[TASK] Pb₄HgSSe₄ (R3m, no. 160): harmonic average of the effective mass of holes over crystal directions = 0.302 m_0
[WC] CdAt₃ (C2, no. 5) (remark: doubtful): harmonic average of the effective mass of holes over crystal directions = 1.025 m_0
[r²SCAN] CsAgSnCl6 (P312) (remark: doubtful): harmonic average of the effective mass of holes over crystal directions = 5.987 m_0
[SCAN+rVV10] Si₂Se₃S (P2₁, no. 4): harmonic average of the effective mass of holes over crystal directions = 1.296 m_0, mixing energy relative to SiS₂ and SiSe₂ in the P21/c structure = 2.578 meV/atom
[r2SCAN+D3(BJ)] CaZrO₃ (calcium zirconate) (R3̄, no. 148) (remark: doubtful): harmonic average of the effective mass of holes over crystal directions = 2.491 m_0
[r²SCAN] Au₃NbSe₂STe (Cm, no. 8): harmonic average of the effective mass of holes over crystal directions = 0.413 m_0, maximum zone-centre phonon frequency ω_max of the modelled cell = 375.7 cm-1, mixing energy relative to Au₃NbSe₃Te and Au₃NbS₃Te in the R3m structure = -1.669 meV/atom
[r²SCAN] ScHOSe (P21/m): harmonic average of the effective mass of holes over crystal directions = 0.665 m_0
[GGA-PBEsol] Cs₂PdO₂ (Cmc2₁, no. 36): harmonic average of the effective mass of holes over crystal directions = 1.893 m_0, G_VRH = 17.46 GPa, Hill-averaged Young's modulus = 47.36 GPa, Poisson's ratio (Hill) = 0.356, longitudinal wave velocity of the polycrystalline aggregate = 3.413 km/s
[rVV10] GaClBrI (P2₁/m, no. 11) (remark: doubtful): harmonic average of the effective mass of holes over crystal directions = 1.913 m_0
[TM] RbNa₂H₂F (I4/mmm, no. 139): harmonic average of the effective mass of holes over crystal directions = 1.653 m_0
[LDA] RbAgZnSe₂ (Cmme, no. 67) (remark: doubtful): harmonic average of the effective mass of holes over crystal directions = 0.473 m_0
[optB88-vdW] Ga2AlP2As (Cm): harmonic average of the effective mass of holes over crystal directions = 0.213 m_0